1. Pb₂Cs₃P₇O₂₁ (space group P1̄, No. 2): HSE calculated minimum direct energy gap 6.43 eV, calculated E_g (with SOC) 5.68 eV, calculated E_g^dir (with SOC) 5.68 eV
2. SrNb(PO4)2 (space group C2/m): HSE calculated minimum direct energy gap 2.41 eV